Simulation summary

With r2SCAN meta-GGA, we obtain for GdOS [Cmce, #64] a m*h,b of 0.46 m₀, a hole effective mass along c of 0.47 m₀ and a hole mass along the a-axis of 17 m₀.